HSE12 run on Cu3Au-type Ni3In finished: lowest optical phonon frequency at Γ (imaginary shown as negative) = 143.8 cm^-1
GGA-PBEsol run on orthorhombic Y2Ag2Ga (Cmmm) finished: lowest optical phonon frequency at Γ (imaginary shown as negative) = 61.23 cm^-1